DFT results

r²SCAN gives KPb₂P₅O₁₅ [Pc, #7] a m_n* at 24° to the bc-plane normal of 0.88 m_e, an electron effective mass along a direction 4° from [101̄] of 1.1 m_e and a m_e*[010] of 3.3 m_e.
r²SCAN gives MgAl₃SiO₆(BO₃) [Pnma, #62] an electron mass parallel to the a-axis of 0.49 m_e, an electron effective mass along the c axis of 0.52 m_e and a m_e*[010] of 0.54 m_e.
r²SCAN gives KGaNpO₅ [C2/c, #15] an electron m* at 3° relative to the c axis of 1.4 m_e, a m_e*[010] of 6.6 m_e and a m_n* at 3° to the bc-plane normal of 9.4 m_e.
r2SCAN+U predicts that V₃O₃(PO₄) [R3m, #160] has an in-plane electron effective mass m*_ab of 4.0 m_e and an electron effective mass along the c axis of 5.0 m_e.
r2SCAN+rVV10 gives C₁₃H₁₄BrNO₃ [C2, #5] a m_e*[010] of 2.1 m_e, an electron m* at 3° relative to the c axis of 2.8 m_e and a m_n* at 3° to the bc-plane normal of 32 m_e.
r2SCAN+rVV10 predicts that Ba₃AlBi₃ [Cmce, #64] has an electron effective mass along the c axis of 0.42 m_e, an electron mass parallel to the a-axis of 0.63 m_e and a m_e*[010] of 0.64 m_e.
r2SCAN+U gives K₂SrV₃F₁₂ [C2/m, #12] an electron effective mass m_e* at 14° from the (001) normal of 6.7 m_e and a m_e*[010] of 17 m_e.
r2SCAN+rVV10 predicts that Cs₂TcCl₅F [I4mm, #107] has an in-plane electron effective mass m*_ab of 36 m_e.
r2SCAN+rVV10 gives C₁₈H₁₄N₂O₄Zn [C2/c, #15] a m_n* at 10° to the bc-plane normal of 3.8 m_e, a m_e*[010] of 8.4 m_e and an electron m* at 10° relative to the c axis of 15 m_e.
r2SCAN+rVV10 predicts that ZnMnAl₄Se₈ [P4̄, #81] has an in-plane electron effective mass m*_ab of 0.77 m_e and an electron effective mass along the c axis of 0.86 m_e.
r2SCAN+rVV10 predicts that ordered W₀.₅Mo₀.₅Te₁.₅Se₀.₅ [P6̄m2, #187] has an in-plane electron effective mass m*_ab of 0.45 m_e.
r²SCAN gives CsNiCuH₆ [P312, #149] an in-plane electron effective mass m*_ab of 0.39 m_e and an electron effective mass along the c axis of 1.9 m_e.
r2SCAN+rVV10 gives K₂AgIrCl₆ [R3̄, #148] an in-plane electron effective mass m*_ab of 0.73 m_e and an electron effective mass along the c axis of 0.65 m_e.
r²SCAN predicts that Ca₂Mg(CO₃)₃ [P31c, #159] has an in-plane electron effective mass m*_ab of 1.7 m_e and an electron effective mass along the c axis of 8.9 m_e.
r²SCAN gives FrScF4 [Cmcm] an electron effective mass along the c axis of 1.3 m_e and an electron mass parallel to the a-axis of 1.3 m_e.
r2SCAN+U+rVV10 gives Cs₆ZnCoO₅ [Cm, #8] an electron effective mass along a direction 9° from [101̄] of 0.51 m_e and an effective mass of electrons in the plane perpendicular to that direction of 0.40 m_e.